Simulation summary

Task: estimate the r2SCAN+U+rVV10 shifted to the HSE06 gap result for Cs2AgCrI6 (Fm-3m).
Answer: long-wavelength limit of the optical refractive index n_∞ 2.50, high-frequency dielectric constant ε_∞ 6.23, n at 589 nm 1.89, photon energy hν at the 1 per micron onset of direct absorption 1.62 eV, computed offset of the absorption onset above the band gap 0.46 eV and photon energy hν at the 10 per micron onset of direct absorption 1.69 eV

Task: estimate the DFT-r2SCAN result for MnB4 (manganese tetraboride) (Pnnm, No. 58).
Answer: Mn 3d orbital occupancy per atom 5.9, occupied Mn 3d band center relative to the Fermi level -3.14 eV, B 2p orbital occupancy per atom 2.4 and occupied B 2p band center relative to the Fermi level -6.20 eV

Q: What does DFT-r2SCAN give for Ti5MnIr6 (Immm, No. 71)?
A: The largest spin magnetic moment in an atom-centered sphere is 3.82 μB.

Task: estimate the DFT-r2SCAN result for Na4Cr2O8·3H2O (Fdd2, No. 43).
Answer: effective mass of electrons 21.00 m₀

Task: estimate the r2SCAN+rVV10 result for K3AuI2 (Immm).
Answer: E above hull 53 meV atom⁻¹, atomization energy per atom 2.75 eV/atom, density 3.87 g cm⁻³ and SOC-corrected formation energy -1.133 eV/atom

Q: What does DFT-r2SCAN give for Ti3Ir4Zn (Pmma, No. 51)?
A: The ħω_p (intraband, unscreened) is 3.62 eV, the minimum Drude plasma frequency over polarization directions is 1.98 eV, the lowest bulk plasmon energy is 13.93 eV, the fraction of incident sunlight absorbed by an opaque specimen is 44 %, the luminous transmittance of a 10 nm thick film is 17 % and the spectral extent of optical hyperbolicity is 0.00 eV.

Task: estimate the r2SCAN+U result for Sr2FeO4 (P21/c).
Answer: E above hull 86 meV atom⁻¹ and density 4.69 g cm⁻³

Q: What does r2SCAN+U give for CrPaZrO6 (P-31c, No. 163)?
A: The V/N is 12.4 Å3/atom.

Task: estimate the DFT-r2SCAN result for LaPd8In2 (C2/m, No. 12).
Answer: colour parameter L* 78, CIELAB a* 0.00, CIELAB yellow-blue coordinate b* 3 and colour coordinate C* (CIELAB) 3

Q: What does r2SCAN+rVV10 give for Li2ZnI3Br (Pmn21, No. 31)?
A: The V/N is 32.3 Å3/atom.

Q: What does r2SCAN+rVV10 give for NbMo2Te4Se2 (R3m)?
A: The V/N is 24.5 Å3/atom.

Task: estimate the r2SCAN+U shifted to the HSE06 gap result for K2CuCoCl6 (P-1, No. 2).
Answer: long-wavelength limit of the optical refractive index n_∞ 1.91, high-frequency dielectric constant ε_∞ 3.64, n at 589 nm 2.07, long-wavelength birefringence 0.192, optical anisotropy Δn (589 nm) 0.347 and photon energy hν at the 1 per micron onset of direct absorption 2.50 eV

Task: estimate the DFT-r2SCAN result for TaVC2 (R-3m, No. 166).
Answer: real part of the dielectric function at 633 nm -0.38 and ε_2 at 633 nm 15

Q: What does r2SCAN+rVV10 give for BaSrMgAs2 (Cmc21, No. 36)?
A: The elastic constant C11 is 81.6 GPa, the elastic constant C12 is 15.8 GPa, the elastic constant C13 is 27.7 GPa, the elastic constant C22 is 54.2 GPa, the elastic constant C23 is 33.9 GPa and the elastic constant C33 is 70.4 GPa.

Task: estimate the DFT-r2SCAN result for Ti3Ta3Pt2 (R32, No. 155).
Answer: density of states at the Fermi level with spin-orbit coupling 0.49 per eV per atom and cohesive energy with SOC 6.48 eV/atom

Q: What does DFT-r2SCAN give for MoIr2Zn2 (Cmmm, No. 65)?
A: The reflectivity (450 nm) is 61 %, the reflectivity (550 nm) is 60 %, the reflectivity (633 nm) is 61 % and the reflectivity (650 nm) is 61 %.

Task: estimate the DFT-r2SCAN result for NiPtAs4 (P21/c, No. 14).
Answer: d_NN(Ni–As) 2.39 Å and d_NN(Pt–As) 2.49 Å

Task: estimate the DFT-r2SCAN result for YRh2B (P6222, No. 180).
Answer: plasma energy ħω_p 2.69 eV, rms band velocity at the Fermi level 2.93 ×10⁵ m/s, λ × ρ_0 20.8 ×10⁻¹⁶ Ω m², lowest plasma frequency ω_p 2.46 eV, maximum Drude plasma frequency 2.80 eV and ρ × λ (best axis) 19.0 ×10⁻¹⁶ Ω m²

Q: What does r2SCAN shifted to the HSE06 gap give for Cd2P3Cl (C2/c, No. 15)?
A: The computed offset of the absorption onset above the band gap is 0.63 eV, the photon energy hν at the 10 per micron onset of direct absorption is 2.99 eV, the linear absorption coefficient (direct transitions, 589 nm) is 0.00 per μm and the ideal solar cell efficiency for a 0.5 μm thick absorber with direct absorption only is 9.2 %.

Q: What does DFT-HSE06 give for RbGd2CuS4 (Cmcm)?
A: The computed minimum direct energy gap is 2.09 eV.

Q: What does DFT-HSE06 give for NaBe2In3F8 (P-3m1, No. 164)?
A: The computed minimum direct energy gap is 3.93 eV and the computed energy gap including spin-orbit interaction is 3.86 eV.

Task: estimate the DFT-r2SCAN result for Sc4Pd3Al (P4/mmm).
Answer: K_0 106 GPa

Q: What does r2SCAN+rVV10 give for CdAt (P-3m1, No. 164)?
A: The energy offset between the first and second valence bands is 0.75 eV.

Q: What does DFT-r2SCAN give for KCrTeO6 (P312, No. 149)?
A: The d_NN(Cr–O) is 1.86 Å, the d_NN(Te–O) is 1.93 Å and the d_NN(K–O) is 2.77 Å.